| Compound | Space group | Functional | Result |
|---|---|---|---|
| Cs₂KNp₃S₈ | R3m | r2SCAN+rVV10 | mean Bader charge (Cs) 0.81 e; mean Bader charge (K) 0.85 e; mean Bader charge (Np) 2.05 e; mean Bader charge (S) -1.08 e |
| La2Pd4Al3Sn | P-4m2 | r²SCAN | reflectance (450 nm) 46 %; reflectance (550 nm) 60 %; reflectance (633 nm) 67 %; reflectance (650 nm) 67 % |
| NbMo₃ | P4/mmm | r²SCAN | states at the Fermi level 0.45 per eV per atom |
| MgCm₂IrO₆ | P2₁/c | r²SCAN | states at the Fermi level per eV per atom of its element (Cm 6d) 0.025; states at the Fermi level per eV per atom of its element (Cm 5f) 0.042; states at the Fermi level per eV per atom of its element (Ir 5d) 0.80; states at the Fermi level per eV per atom of its element (O 2p) 0.087 |